Calculated properties

Calculations on InTlS2 (space group #166) (temperature: 600, bands: hse06, carriers: electrons, doping: 19) with r2SCAN's bands fitted to HSE06's (with spin-orbit coupling) yield a HSE06+SOC band gap of the bands used of 1.21 eV.
Calculations on Ir3SnRh4CuBi4Te3Se8 (space group #146) (temperature: 600, bands: hse06, carriers: electrons, doping: 19) with r2SCAN's bands fitted to HSE06's (with spin-orbit coupling) yield a HSE06+SOC band gap of the bands used of 0.44 eV.
With r2SCAN's bands fitted to HSE06's (with spin-orbit coupling), we obtain for Sn2Bi4Pb5Te13 (space group #2) (temperature: 600, bands: hse06, carriers: electrons, doping: 19) a HSE06+SOC band gap of the bands used of 0.26 eV.
With r2SCAN's bands fitted to HSE06's (with spin-orbit coupling), we obtain for ZnMg3Sb4 (space group #4) (temperature: 300, bands: hse06, carriers: electrons, doping: 19) a HSE06+SOC band gap of the bands used of 0.98 eV.
With r2SCAN's bands fitted to HSE06's (with spin-orbit coupling), we obtain for GaZn2HgCu3SiTe8 (space group #3) a HSE06+SOC band gap of the bands used of 0.91 eV.
With r2SCAN's bands fitted to HSE06's (with spin-orbit coupling), we obtain for Hg2As3P (space group #4) a HSE06+SOC band gap of the bands used of 1.10 eV.
Calculations on PbBi2Te4 (space group R-3m) (temperature: 600, bands: hse06, carriers: holes, doping: 19) with r2SCAN's bands fitted to HSE06's (with spin-orbit coupling) yield a HSE06+SOC band gap of the bands used of 0.20 eV.
With r2SCAN's bands fitted to HSE06's (with spin-orbit coupling), we obtain for Se2S (space group #5) (temperature: 600, bands: hse06, carriers: holes, doping: 19) a HSE06+SOC band gap of the bands used of 2.03 eV.
With r2SCAN's bands fitted to HSE06's (with spin-orbit coupling), we obtain for stannite CdCu2SiTe4 (space group #121) (temperature: 600, bands: hse06, carriers: electrons, doping: 19) a HSE06+SOC band gap of the bands used of 1.09 eV.
With r2SCAN's bands fitted to HSE06's (with spin-orbit coupling), we obtain for CuTlO (space group #87) a HSE06+SOC band gap of the bands used of 1.11 eV.
With r2SCAN's bands fitted to HSE06's (with spin-orbit coupling), we obtain for YCuZnAsP (space group P3m1) (temperature: 900, bands: hse06, carriers: electrons, doping: 19) a HSE06+SOC band gap of the bands used of 0.37 eV.
With r2SCAN's bands fitted to HSE06's (with spin-orbit coupling), we obtain for CdZnGe2As4 (space group I-4) a HSE06+SOC band gap of the bands used of 0.66 eV.
With r2SCAN's bands fitted to HSE06's (with spin-orbit coupling), we obtain for BiSbTe3 (space group #12) (temperature: 600, bands: hse06, carriers: electrons, doping: 19) a HSE06+SOC band gap of the bands used of 0.26 eV.
Calculations on YRhTe (space group F-43m) (temperature: 600, bands: hse06, carriers: holes, doping: 19) with r2SCAN's bands fitted to HSE06's (with spin-orbit coupling) yield a HSE06+SOC band gap of the bands used of 0.87 eV.
With r2SCAN's bands fitted to HSE06's (with spin-orbit coupling), we obtain for CuAgSiTe3 (space group #9) (temperature: 600, bands: hse06, carriers: electrons, doping: 19) a HSE06+SOC band gap of the bands used of 0.82 eV.
With r2SCAN's bands fitted to HSE06's (with spin-orbit coupling), we obtain for HgP2 (space group Pna21) (temperature: 600, bands: hse06, carriers: holes, doping: 19) a HSE06+SOC band gap of the bands used of 1.91 eV.